DFT results

moissanite-6H (carborundum) was studied in DD-r²SCANH, where its minimum direct energy gap less the fundamental gap with the dielectric-dependent hybrid DD-r²SCANH equals 1.21 eV.

Within DFT-r2SCAN, thallium niobium selenide (Tl2Nb3Se6) (#155) is found to have a shear modulus μ of 30 GPa and a modulus of elasticity of 76 GPa.

Within DFT-r2SCAN, LuGaGe2 (P4/mmm) is found to have a mean atomic volume of 18.7 Å³/atom.

AlGeTe (R-3m) was studied in r²SCANh, where its computed smallest direct gap equals 1.38 eV, its computed E_gap with SO coupling equals 1.32 eV, its calculated density equals 4.35 g cm⁻³ and its energy relative to competing phases equals -38 meV per atom.